Within HSE, C on O's site next to Y on Hf's site in monoclinic HfO2 [P21/c] (charge +2, spin 1/2, on the O site with 3 Hf at a mean 2.08 Å, about C1 symmetry, nucleus: O with 1 C at 1.37 Å, 1 Hf at 2.12 Å and 1 Y at 2.29 Å, 1.37 Å from the atom with the most spin) is found to have a ¹⁷O A-tensor eigenvalue of smallest magnitude of 6.37 MHz, a ¹⁷O HFC principal value Aii (second largest in magnitude) of 8.11 MHz, a ¹⁷O principal hyperfine coupling constant (largest in magnitude) of -56.7 MHz and a core-polarisation term of the isotropic ¹⁷O HFCC of 16.5 MHz. missing O atom with S added, near the boundary of amorphous Al2O3 on amorphous InGaZnO4 (depth in a-InGaZnO4 = 0.7 Å, relative to interface 2) was studied in TASK (remark: one site in one model; one charge is only metastable; the glass itself may hold the carrier; the passivant doesn't stay bonded at the defect; includes a wider rearrangement of the stack; an unsure charge correction; its depth differs with its charge; the same calculation in HSE06 missed its lab check), where its +4/+3 trap level above the valence band edge of amorphous InGaZnO4 equals 2.70 eV. the reaction RhCp(CO)2* → RhCp(CO)* + CO* on Rh(211) precovered with 7.9 NH per nm² (simulation cell of 1.78 nm² in the surface plane) was studied in RPBE//rev-vdW-DF2 (remark: the barrier may be too high, as the path starts above the reactants' lowest state), where its transition-state energy relative to the gas-phase reactant equals 0.67 eV and its change in transition-state energy from the clean surface, with both energies relative to the gas equals 3.12 eV. An O atom (neighbours Ga at 1.85 Å (which has 4 O), Ga at 1.86 Å (3 O), Ga at 1.89 Å (4 O); 2.87 Å from the defect) at an O vacancy holding one H (charge 0; as H on metal; the missing O was bonded to 3 Ga; nearest metals Ga at 1.6 Å, Ga at 1.7 Å, Ga at 2.3 Å, Ga at 3.3 Å and Ga at 3.4 Å) in amorphous GaZnO_x (Ga/Zn = 5/1) was studied in r²SCAN (remark: a learned potential made the glass; this form is never the stable one in HSE06), where its l = 0 component of the spin population in the atom's PAW augmentation sphere equals 0.005 electrons and its p spin population ρp inside the atom's PAW sphere equals 0.023 electrons. interstitial H in amorphous In2O3 (in cells of 150 atoms) (charge -1, with H bonded to In at 1.75 Å, and 2.60 Å from the nearest O) was studied in r²SCAN (remark: a learned potential made the glass; this method's wavenumbers just missed their lab check), where its highest harmonic vibrational frequency of H equals 1619 cm⁻¹ and its Bader charge of H equals -0.37 e. An O atom (bonded to 3 Ga; 2.89 Å from the defect) at an O vacancy (charge +2; the missing O was bonded to 3 Ga; nearest metals Ga at 1.8 Å, Ga at 2.5 Å, Ga at 2.5 Å, Ga at 2.5 Å and Ga at 3.1 Å) in Ga2O3 with an amorphous structure was studied in r²SCAN (remark: such values missed their lab check; a learned potential made the glass; includes a lasting rearrangement of the glass), where its C_Q(¹⁷O) equals 7.11 MHz and its quadrupolar asymmetry parameter ηQ equals 0.19. Vacancy-assisted hafnium migration in Os [P63/mmc, #194] (Os-site substitutional–vacancy pair, vacancy also on the Os site) was studied in RPBE on r2SCAN geometries (remark: not checked against measurements), where its Em in the (001) plane equals 2.94 eV, its upper bound on the migration barrier for three-dimensional diffusion equals 3.07 eV, its peak energy of the highest impurity–vacancy exchange step, measured from the most strongly bound impurity–vacancy pair equals 1.49 eV and its solute–vacancy binding enthalpy at 0 K (positive when the pair is bound) equals 0.39 eV. Within r2SCAN+rVV10, the etch step F2(g) → F (on a further Ge and a further Ge) + F (on the site's own Ge), with the surface's Ge-Ge parted (the first reaction of F2 near the Ge-Ge back bond of (*Ge)GeF3; once the site has reacted with 2 F2) on Ge(100)-(2×1), with one F on each dimer atom (1.28 nm² cell) (remark: not checked against measurements) is found to have a reactant adsorption energy (negative if bound) of -0.28 eV and a ΔE_rxn from isolated reactants to product of -5.05 eV. Within rev-vdW-DF2, CH3CHOH/Ir(111) with 3.1 acac nm⁻² preadsorbed (1.61 nm² cell, acac: acetylacetonate) (remark: the layer rearranges into a higher form than its reference, and a lower one may exist; the layer has a lower arrangement that the search missed; the search may have missed a lower arrangement of the layer) is found to have a minimum bond length from adsorbed-species carbon to surface iridium of 2.14 Å, a minimum bond length from adsorbed-species oxygen to surface iridium of 2.12 Å, a longest C-H bond length in the adsorbate of 1.11 Å, a C–C bond length in the adsorbate of 1.52 Å, an internal C-O bond length of the adsorbate of 1.47 Å and an internal O-H bond length of the adsorbate of 1.05 Å. Within r²SCAN, an O atom (bonded to 1 In and 2 Ga; 2.99 Å from the defect) at an O vacancy (charge 0; the missing O was bonded to 1 Ga and 2 Zn; nearest metals Zn at 1.5 Å, Ga at 1.7 Å, Zn at 1.9 Å, Ga at 3.2 Å and In at 3.6 Å) in amorphous In-Ga-Zn-O (In:Ga:Zn = 1:4:1) (remark: not checked against measurements; a learned potential made the glass; includes a lasting rearrangement of the glass; with the core hole its sign may differ) is found to have an O 1s binding energy shift in the initial-state approximation, relative to the O mean in the pristine film of -0.21 eV and an initial-state O 1s core-level shift (CLS) from the same atom's binding energy in the pristine structure of 0.10 eV. Within PBEsol ΔSCF on r2SCAN+rVV10 geometries, a C atom (in C2H5; bonded to 3 H and C) of reacted AlEt3 (split into C4H11AlO (with OH from the slab, with no bond to the surface) and C2H5 (on Si)) on Si0.5Ge0.5(100) surface with OH bound to the Si atom and H to the Ge atom of each dimer, on alternating sides of the row (adsorption density 0.82 nm⁻²) (remark: not checked against measurements; one random arrangement of the alloy; other products may be lower) is found to have a carbon 1s core-electron binding energy shift (ΔCEBE) relative to the C site bonded to 3 H and one C in gaseous Al(C2H5)3 of -1.28 eV. Within GGA-PBEsol, a S_i center in InP (lowest-energy state along the hop path) (remark: the same calculation in r2SCAN missed its lab check) is found to have a relaxation volume of the defect with charge 0 of 20.7 Å³. Within r²SCAN, an O atom (bonded to 3 In; 2.51 Å from the defect) at an O vacancy (charge +2; the missing O was bonded to 4 In and 1 Zn; nearest metals In at 2.3 Å, In at 2.3 Å, Zn at 2.4 Å, In at 2.4 Å and In at 2.5 Å) in amorphous InZnO_x (In/Zn = 2/1) (remark: such values missed their lab check; a learned potential made the glass) is found to have a C_Q(¹⁷O) of 5.13 MHz and a quadrupolar asymmetry parameter ηQ of 0.17. Within r2SCAN molecular dynamics, one impact of a neutral 25 eV Ne atom on initially bare Si(100), with buckled dimers (p(2×2)), after adding 13.5 F per nm² (incident along the normal, on a line that passes 0.72 Å from F 1.0 Å above the top and 1.81 Å from Si 0.2 Å below the top, slab at 0 K, depths below the host's highest atom, negative above it) (remark: one trajectory, not a mean) is found to have a projectile's kinetic energy 0.8 fs into the simulation of 24.99 eV, a projectile's kinetic energy 5 fs into the simulation of 24.82 eV, a projectile's kinetic energy 9.3 fs into the simulation of 22.24 eV, a projectile's kinetic energy 13.2 fs into the simulation of 12.60 eV, a projectile's kinetic energy 14.4 fs into the simulation of 10.42 eV and a projectile's kinetic energy 20.9 fs into the simulation of 10.53 eV. Randomly located carbon interstitial defects (C_i) in CoSi [P213, #198] (defect-to-lattice-site ratio 12.0:100, initial spin moments aligned parallel) was studied in GGA-PBEsol (remark: the interstitials may not be on their most stable site; the lattice partly rebuilt itself on relaxing; a cell changed shape, which a film might not allow; not fully relaxed), where its N(EF) equals 0.42 states/(eV atom). A C atom (in CH3In; bonded to 3 H and In) of reacted InMe3 (split into CH3In (on Pt) and 2 × CH3 (on Pt)) on pristine Pt(111) (adsorption density 0.94 nm⁻²) was studied in RPBE ΔSCF on r2SCAN+rVV10 geometries (remark: its lab check passed, but had no case like this; other products may be lower; a charge-transfer final state, so the main line may lie higher), where its EB(C 1s) (EF = 0, calibrated to one experimental line) equals 283.73 eV. SiH3Cl* → SiH3* + Cl* on the Si-terminated NbSi2(10-12) surface with 7.8 CH3O/nm² preadsorbed (simulation cell of 1.53 nm² in the surface plane) was studied in harmonic transition-state theory on RPBE//rev-vdW-DF2 (remark: the saddle has no imaginary mode on a rigid slab; the surface itself rearranges; the layer rearranges into a higher form than its reference, and a lower one may exist; the barrier may be too low, as DFT didn't follow the whole path), where its log10 of the unblocked reaction probability per gas-surface encounter at 300 °C (no blocking by the layer) equals -31.9. Within optB88-vdW//rev-vdW-DF2, H loss from SiH2Cl2* to give SiHCl2* and H* on the Si-terminated (10-12) facet of TaSi2 already carrying 15.7 F adatoms per nm² (simulation cell of 1.53 nm² in the surface plane) (remark: the same calculation in rev-vdW-DF2 missed its lab check on clean surfaces' barriers; the layer has a lower arrangement that the search missed; the surface itself rearranges; counts from the reactant's rearranged layer; the search may have missed a lower arrangement of the layer; may include a further rebuilding of the surface) is found to have a transition-state energy relative to the gas-phase reactant of 1.30 eV. Within CCSD(T)//ωB97X-D3(BJ), the gas-phase dissociative ionization e⁻ + PMe2(OSiMe3) → PMe(OSiMe3) + CH3⁺ + 2 e⁻ (remark: not checked against measurements) is found to have a thermochemical reaction threshold ΔE(0 K) of 12.88 eV. The recoil ejection of MoCl2 from the surface of clean Mo(110) + 4.8 Cl/nm² (9.885 eV outward recoil normal to the surface applied to all of MoCl2 including shared ligands, one trajectory, 10 Mo-Mo and 4 Cl-Mo bonds to the surface, Mo 1.82 Å below the highest atom, A = 0.84 nm², T = 0 K) was studied in r2SCAN molecular dynamics, where its spin magnetic moment within the atom-centered spheres of the MoCl2 at 16.05 fs into the trajectory equals 0.00 Bohr magnetons, its spin magnetic moment within the atom-centered spheres of the MoCl2 at 33.48 fs into the trajectory equals 1.65 Bohr magnetons, its spin magnetic moment within the atom-centered spheres of the MoCl2 at 55.82 fs into the trajectory equals 2.76 Bohr magnetons, its spin magnetic moment within the atom-centered spheres of the MoCl2 at 77.63 fs into the trajectory equals 2.68 Bohr magnetons, its spin magnetic moment within the atom-centered spheres of the MoCl2 at 108.65 fs into the trajectory equals 3.06 Bohr magnetons and its spin magnetic moment within the atom-centered spheres of the MoCl2 at 148.84 fs into the trajectory equals 3.22 Bohr magnetons. Within transition-state theory with Eckart tunneling on ωB97M-V//ωB97X-D3(BJ), the gas-phase protolysis WO(NH2)3Cl + NH3 → WO(NH2)4 + HCl (remark: this method missed its lab check on rates) is found to have a log10 of the ratio of reaction rate to collision rate at 100 °C in the high-pressure limit of -14.3, a log10 of the ratio of reaction rate to collision rate at 200 °C in the high-pressure limit of -11.9, a log10 of the ratio of reaction rate to collision rate at 300 °C in the high-pressure limit of -10.4 and a log10 of the ratio of reaction rate to collision rate at 400 °C in the high-pressure limit of -9.4. Al–As bond oxidation in Al(OH)2(H2O)-AsH2 (AlAs cluster model) by aqueous H2O2 (microsolvated by 3 additional H2O, c(etchant) = 1 mol/L, oxidation in multiple steps) was studied in LC-ωPBE-D3(BJ)/SMD//B3LYP-D4 (remark: this method missed its lab check; the change with temperature is unreliable; the metal has fewer neighbors than in many solids, so may react far more easily than its film; the metal may hold too few waters; ωB97M-V's barriers on metals are below measured ones), where its log₁₀(k_TST/s⁻¹) per bond (80 °C, [etchant] = 1 M) equals 0.8. The band of the O-H stretch of weakly hydrogen-bonded OH bonded to Ga (one mode per cell) at the reacting site before the step O-H* + O-ZnEt* → (O)2Zn* + C2H6 (earlier: ZnEt2 binds at O-H and loses Et as C2H6) on a-InGaZnO4 terminated by OH at an areal density of 6.9 nm⁻² (lateral cell size 1.2 nm²) was studied in rev-vdW-DF2 (remark: not checked against measurements; one small patch, and a learned potential made the glass), where its surface-normal component of the infrared intensity per cell equals 4.7 km/mol. Within r²SCAN, a Ga atom (bonded to 4 O; 1.75 Å from the defect) at an O vacancy (charge +2; the missing O was bonded to 1 In and 2 Ga; nearest metals Ga at 1.7 Å, Ga at 2.3 Å, In at 2.5 Å, Ga at 3.0 Å and Ga at 3.2 Å) in amorphous InGaO_x (In/Ga = 1/5) (remark: such values missed their lab check; a learned potential made the glass) is found to have a ⁷¹Ga C_Q of 11.0 MHz and a quadrupolar asymmetry parameter ηQ of 0.52. An O atom (bonded to 1 In and 3 Zn at 1.95 to 2.18 Å) in amorphous InZnO_x (In/Zn = 1/2) (no defects, quench #5) was studied in LAK on r2SCAN geometries (remark: such values missed their lab check; a learned potential made the glass), where its C_Q(¹⁷O) equals 1.99 MHz. the gas-phase addition RuO4 + GeH4 → RuO2(GeH3O)(OH) was studied in transition-state theory with Eckart tunneling on ωB97M-V//ωB97X-D3(BJ) (remark: not checked against measurements; may be far slower at low pressure), where its log₁₀ of the second-order rate constant (cm³ molecule⁻¹ s⁻¹) in the infinite-pressure limit at 100 °C equals -16.7, its log₁₀ of the second-order rate constant (cm³ molecule⁻¹ s⁻¹) in the infinite-pressure limit at 200 °C equals -15.8, its log₁₀ of the second-order rate constant (cm³ molecule⁻¹ s⁻¹) in the infinite-pressure limit at 300 °C equals -15.1 and its log₁₀ of the second-order rate constant (cm³ molecule⁻¹ s⁻¹) in the infinite-pressure limit at 400 °C equals -14.6. the gas-phase dissociative ionization e⁻ + Mo(NtBu)2(NMe2) → Mo(NtBu)2 + NMe2⁺ (rearranged) + 2 e⁻ was studied in ωB97M-V//ωB97X-D3(BJ) (remark: not checked against measurements; a ground state's spin is unsure), where its thermochemical reaction threshold ΔE(0 K) equals 9.37 eV. Within PW6B95-D3(BJ)//ωB97X-D3(BJ), the reactant-side complex (gas-phase ligand exchange, IrH2F4 + AlH3 → IrH3F3 + AlH2F) (S = 1/2) (remark: not checked against measurements; a species has a lower, rearranged form; strong spin-orbit coupling is left out) is found to have an enthalpy minus the summed enthalpies of the isolated reactants, all at 298 K of -202.5 kJ/mol. Within r²SCAN, a self-supporting film (orientation (010), thickness 0.17 nm) of PdSi [Pnma, #62] (1 monolayer) (remark: as cut, the layer is separate chains rather than a bonded sheet; partly reconstructed from the ideal cut) is found to have a N(EF) of 0.852 states/(eV atom). An O atom (neighbours Ga at 1.81 Å (which has 4 O), Ga at 1.87 Å (4 O), In at 2.17 Å (4 O); 2.36 Å from the defect) at interstitial H (charge -1; as H on metal; nearest metals Ga at 1.8 Å, In at 2.0 Å, In at 2.7 Å, Ga at 3.2 Å and In at 3.4 Å) in amorphous InGaO_x (In/Ga = 1/2) was studied in HSE06 on r2SCAN geometries (remark: such values missed their lab check; a learned potential made the glass; usually not the lowest form at this charge), where its C_Q(¹⁷O) equals 5.10 MHz and its quadrupolar asymmetry parameter ηQ equals 0.42. A surface Zn atom (bonded to 4 O; 1.1 Å below the adsorbate-free surface's top heavy atom; one of 3 alike) beside reacted AlCl3 (split into AlCl2 (on O and Zn) and Cl (on Zn)) on hydroxylated wurtzite ZnO(0001), with 5.6 bridging OH per nm² (coverage 0.92 per nm²) was studied in PBEsol ΔSCF on r2SCAN+rVV10 geometries (remark: its lab check passed, but had no case like this; the slab has an unscreened polarization field; the slab's own field lowers the top's lines by roughly 0.2 eV against the substrate's; other products may be lower), where its binding energy offset of the zinc 2p3/2 photoemission peak from the substrate's own peak equals 0.37 eV. Within r²SCAN, the W-H pair (W on Ru's site and interstitial H) in Ru [P63/mmc] (96-site supercell, 2.00 Å apart, sharing 4 host neighbours, H beside 5 Ru) (remark: not checked against measurements) is found to have an Eb (positive if bound) of -0.016 eV.